DFT results

| crystal | symmetry | theory | result |
|---|---|---|---|
| PdAg2Au2 | P-1 | DFT-r2SCAN | electric field gradient V_zz at Pd 1.55 ×10²¹ V/m²; quadrupole asymmetry parameter for palladium 0.50; Pd quadrupolar coupling constant C_Q (absolute value) 24.8 MHz; highest ν_NQR(Pd) 7.12 MHz |
| ScMgAu2Si2 | P-6m2 | DFT-r2SCAN | electric field gradient V_zz at Sc 0.94 ×10²¹ V/m²; quadrupole asymmetry parameter for scandium 0.00; Sc quadrupolar coupling constant C_Q (absolute value) 5.02 MHz; highest ν_NQR(Sc) 1.08 MHz; electric field gradient V_zz at Mg 0.62 ×10²¹ V/m²; quadrupole asymmetry parameter for magnesium 0.00 |
| CdCm6Si2S14 | P3 | DFT-r2SCAN | electric field gradient V_zz at Cd 0.79 ×10²¹ V/m²; quadrupole asymmetry parameter for cadmium 0.00 |
| Mg4In3 | P63/m | DFT-r2SCAN | electric field gradient V_zz at In -2.97 ×10²¹ V/m²; quadrupole asymmetry parameter for indium 0.68; In quadrupolar coupling constant C_Q (absolute value) 55.5 MHz; highest ν_NQR(In) 8.88 MHz |
| YbSiO3 | Pm-3m | DFT-r2SCAN | electric field gradient V_zz at Yb 0.00 ×10²¹ V/m²; electric field gradient V_zz at Si 0.00 ×10²¹ V/m²; electric field gradient V_zz at O 10.1 ×10²¹ V/m²; quadrupole asymmetry parameter for oxygen 0.00; O quadrupolar coupling constant C_Q (absolute value) 6.27 MHz; highest ν_NQR(O) 1.88 MHz |
| Sr3SnSe4 | Pmm2 | r2SCAN+rVV10 | electric field gradient V_zz at Sn 5.84 ×10²¹ V/m²; quadrupole asymmetry parameter for tin 0.35 |
| Pd6SbAs2 | C2/m | DFT-r2SCAN | electric field gradient V_zz at Sb -13.3 ×10²¹ V/m²; quadrupole asymmetry parameter for antimony 0.42; Sb quadrupolar coupling constant C_Q (absolute value) 175 MHz; highest ν_NQR(Sb) 50.8 MHz; electric field gradient V_zz at As -5.67 ×10²¹ V/m²; quadrupole asymmetry parameter for arsenic 0.90 |
| Fe5Ge | P-3m1 | DFT-r2SCAN | electric field gradient V_zz at Ge -0.18 ×10²¹ V/m²; quadrupole asymmetry parameter for germanium 0.00; Ge quadrupolar coupling constant C_Q (absolute value) 0.851 MHz; highest ν_NQR(Ge) 0.142 MHz |
| BaZnAl | P-6m2 | DFT-r2SCAN | electric field gradient V_zz at Ba -10.7 ×10²¹ V/m²; quadrupole asymmetry parameter for barium 0.00; Ba quadrupolar coupling constant C_Q (absolute value) 60.9 MHz; highest ν_NQR(Ba) 30.4 MHz; electric field gradient V_zz at Zn 4.41 ×10²¹ V/m²; quadrupole asymmetry parameter for zinc 0.00 |
| LaPd2O4 | I41/a | DFT-r2SCAN | electric field gradient V_zz at La 2.36 ×10²¹ V/m²; quadrupole asymmetry parameter for lanthanum 0.00; La quadrupolar coupling constant C_Q (absolute value) 11.7 MHz; highest ν_NQR(La) 2.52 MHz; electric field gradient V_zz at O -8.80 ×10²¹ V/m²; quadrupole asymmetry parameter for oxygen 0.75 |
| C18H15NO6 | P-1 | r2SCAN+rVV10 | electric field gradient V_zz at N -2.42 ×10²¹ V/m²; quadrupole asymmetry parameter for nitrogen 0.08; N quadrupolar coupling constant C_Q (absolute value) 1.20 MHz; highest ν_NQR(N) 0.922 MHz |
| K4V2O5S2 | C2/m | DFT-r2SCAN | electric field gradient V_zz at V -3.42 ×10²¹ V/m²; quadrupole asymmetry parameter for vanadium 0.39; V quadrupolar coupling constant C_Q (absolute value) 4.31 MHz; highest ν_NQR(V) 0.908 MHz; electric field gradient V_zz at S -4.50 ×10²¹ V/m²; quadrupole asymmetry parameter for sulfur 0.78 |